First-principles data

Calculations on AgPdAl2 (Fm-3m) with PBE yield an E_f of -0.44 eV/atom. Calculations on Ga5AlAs5Sb (P3m1) with PBEsol yield an E_f of -0.27 eV/atom. With LDA, we obtain for BiSbTe3 (R3m) an E_f of -0.16 eV/atom. With PBE, we obtain for rock-salt TiN (Fm-3m) an E_f of -1.69 eV/atom. Experiment gives TiN (Fm-3m) a formation enthalpy of -80 kcal/mol (298 K). With PBEsol, we obtain for PbSiGe2 (Cm) (P1 order with 50% unlike pairs) (remark: doubtful: it includes the strain energy of another functional's geometry) an E_f of 0.25 eV/atom. Calculations on MnFePtNi5 (Pmmm) with SevenNet-0 (machine-learned potential) yield an E_f of -0.07 eV/atom. Calculations on MgZnO2 (C2/m) with PBE yield an E_f of -2.01 eV/atom. With PBE+U, we obtain for V3CrO6 (C2) an E_f of -2.48 eV/atom.